DFT results

Q: What does r2SCAN give for Nb4Pd8TlInGa2 (space group Fmmm)?
A: The avg. distance from Tl to its 12 NNs is 2.851 angstrom.